VFeCoGa [F4̄3m, no. 216], +1.6% uniaxial strain along [001] by DFT (LDA) (remark: doubtful: the smearing may have much effect on the result) → net moment 0.13 μB per atom
Mg6Co2Ag [P-3m1] by optB86b-vdW → net moment 0.13 μB per atom
MnFeCo3PtNi2 [P2/m] by HSE12 → net moment 1.89 μB per atom
MnNbGaC [P6̄m2, no. 187] by DFT (r2SCAN) → net moment 0.75 μB per atom
Fe₃GaAl₂ [P4/mmm, no. 123] by DFT-PBEsol (remark: doubtful) → net moment 0.34 μB per atom
Cr₂Se₃ [P3̄1c, no. 163] by DFT-PBEsol → net moment 1.20 μB per atom
FeAl₂B₂ [P4/mbm, no. 127] by DFT-PBEsol → net moment 0.02 μB per atom
VZrPtS₆ [P3m1, no. 156] by rev-vdW-DF2 → net moment 0.12 μB per atom
SrVF6 [Fm-3m], on the lattice of SrMoF6 by MS-B86bl → net moment 0.12 μB per atom
Co₂PdFe₄ [I4mm, no. 107] by DFT (r2SCAN) → net moment 2.14 μB per atom
Rh3Ni5 [I-4m2] by hybrid DFT (HSE06) → net moment 1.01 μB per atom
Fe7Co2 [P-3m1] by HSEsol → net moment 2.54 μB per atom
Mn₃In₂Si [Cmmm, no. 65] by DFT (LDA) (remark: doubtful: the cells may differ in a second way, such as a distortion that only some of them made, so their differences needn't come from the stated change) → net moment 1.31 μB per atom
FePdMn₂N [P4/mmm, no. 123] by PBEsol+SOC → net moment 1.58 μB per atom
CoGaGe [P4/nmm, no. 129] by PBEsol+SOC → net moment 0.16 μB per atom
Pd3Ni3Cd2 [Pmmm] by DFT (LDA) → net moment 0.22 μB per atom
Ce₂LiCuO₂S₂ [P2₁/m, no. 11] by DFT-PBEsol → net moment 0.25 μB per atom
Cr2O3 [Immm], spins parallel by DFT (r2SCAN) → net moment 1.20 μB per atom
VMn₂Ge [P4/mmm, no. 123], -1.2% biaxial strain in the (100) plane by DFT-PBEsol → net moment 0.23 μB per atom
RuIrCo [P3m1, no. 156], at 8 GPa by LAK → net moment 0.75 μB per atom
TlCoCl₃ [P6₃/mmc, no. 194], spins parallel by DFT-PBEsol → net moment 0.60 μB per atom
CoCu3 [Pm-3m] by DFT (r2SCAN) → net moment 0.43 μB per atom
Cr₅NiTe₈ [P2/m, no. 10], -0.5% biaxial strain in the (001) plane by DFT-PBEsol → net moment 1.01 μB per atom
MnNi₂Al [P4/mmm, no. 123] by EV93 → net moment 1.08 μB per atom